Simulation summary

## wurtzite aluminium antimonide, sheared by +3% between the [11-20] and [0001] axes
HSE06@PBE results
calculated smallest direct gap: 1.468 eV
experiment: unstrained AlSb (zincblende, F-43m): smallest direct gap 2.4 eV